DFT results

In the lab, Cu2GeTe3 (phase not stated) shows a formation enthalpy of -92 kJ/mol (298 K, EMF). With r²SCAN+rVV10, we obtain for Cu2GeTe3 (space group Cc, #9) a formation energy of -0.10 eV/atom.
Calculations on TlSr7Ag8SiO32As7 (space group Cm, #8) with r²SCANh yield a formation energy of -1.78 eV/atom.
Calculations on B7AsP6 (space group C2, #5) with r²SCAN yield a formation energy of -0.43 eV/atom.
With r²SCAN+rVV10, we obtain for Be3W3H16C4O12 (space group P-43n, #218) a formation energy of -1.31 eV/atom.
Calculations on Hf9ScN12 (space group C2/m, #12) with r²SCAN yield a formation energy of -1.91 eV/atom.
Calculations on PtBiSb (space group P213) with r²SCAN yield a formation energy of -0.39 eV/atom.
Calculations on Dy3Sc2Ga3O12 (space group P1) with r²SCAN yield a formation energy of -3.20 eV/atom.
With r²SCAN+rVV10, we obtain for GaAl2BC3 (space group P63/mmc) a formation energy of -0.04 eV/atom.
Calculations on HfRbAsS (space group P4/nmm, #129) with r²SCAN yield a formation energy of -1.32 eV/atom.
With r²SCAN, we obtain for CuTa7C8 (space group Fm-3m, #225) (no spin) a formation energy of -0.40 eV/atom.
With r²SCAN, we obtain for SnSi23O48 (space group C2, #5) a formation energy of -2.95 eV/atom.
Calculations on In31CuP31I (space group R3m, #160) (no spin) with r²SCAN+rVV10 yield a formation energy of -0.32 eV/atom.
With r²SCAN, we obtain for Li32Hf16AsN31 (space group P3m1) a formation energy of -1.31 eV/atom.
Calculations on CuPt2Pd5Sr2Si8 (space group C2, #5) with r²SCAN yield a formation energy of -0.61 eV/atom.
Calculations on Li2FeO3 (space group C2/m) with r²SCAN+U yield a formation energy of -1.86 eV/atom.
Calculations on Au2W3C2 (space group P63/mmc, #194) with r²SCAN yield a formation energy of 0.01 eV/atom.
With r²SCAN, we obtain for BeCu4 (space group P4/mmm, #123) a formation energy of -0.04 eV/atom.
With HSE, we obtain for Al3ScCaO7 (space group P-1, #2) a formation energy of -3.25 eV/atom.
With r²SCAN, we obtain for Pt3Ga2Si4 (space group I4/mmm) a formation energy of -0.54 eV/atom.
Calculations on Si2O3Se (space group C2) with r²SCAN+rVV10 yield a formation energy of -2.31 eV/atom.
With r²SCAN, we obtain for TiZrHfSi4SbSe (space group Amm2, #38) a formation energy of -0.76 eV/atom.
With HSEsol, we obtain for Hf5PdMg6Br36 (space group P321, #150) a formation energy of -1.48 eV/atom.
With r²SCAN, we obtain for Mn4AlSnBi3 (space group Cm) a formation energy of 0.01 eV/atom.
Calculations on ThPtTe (space group P4/nmm, #129) with r²SCAN+rVV10 yield a formation energy of -1.32 eV/atom.